Calculated properties

## YPtP (P6_3/mmc)
DFT-r2SCAN results
absorptive part of the interband relative permittivity at 3 eV: 7.0
absorptive part of the interband relative permittivity at 5 eV: 8.1

## Mn4ZnInN2 (P-6m2)
DFT-r2SCAN results
avg. Bader vol. (Mn): 11.3 Å3
avg. Bader vol. (Zn): 17.5 Å3
avg. Bader vol. (In): 21.7 Å3
avg. Bader vol. (N): 10.9 Å3

## Sc2Au8Zn (Immm)
DFT-r2SCAN results
absorptive part of the interband relative permittivity at 0.5 eV: 65
absorptive part of the interband relative permittivity at 0.75 eV: 43
absorptive part of the interband relative permittivity at 1 eV: 35
absorptive part of the interband relative permittivity at 1.25 eV: 33
absorptive part of the interband relative permittivity at 1.5 eV: 26
absorptive part of the interband relative permittivity at 2 eV: 15

## Mn3OF5 (C2/m)
r2SCAN+U results
electron effective mass m*: 2.70 mₑ

## LaSnGe2 (P4/mmm)
DFT-r2SCAN results
energy width ΔE of the hyperbolic window: 0.00 eV
average interband contribution to Im(ε) in the 800–2500 nm range: 52

## ScZr4 (Imma)
DFT-r2SCAN results
ρλ along the worst axis: 43.1 ×10⁻¹⁶ Ω m²

## Sr2FeRh2 (C2/c)
DFT-r2SCAN results
average QTAIM charge of Sr: 1.25 e
average QTAIM charge of Fe: 0.13 e
average QTAIM charge of Rh: -1.32 e

## La2Pd3AgSi4 (P-4m2)
DFT-r2SCAN results
energy width ΔE of the hyperbolic window: 0.00 eV
average interband contribution to Im(ε) in the 800–2500 nm range: 27